Simulation summary

NiPdAu2Sn8 [I4/mmm] / DFT-LDA (remark: doubtful: it includes the strain energy of another functional's geometry) / alloy formation enthalpy from the P4/mmm parent compounds PdAuSn4 and NiAuSn4 -1.166 meV per atom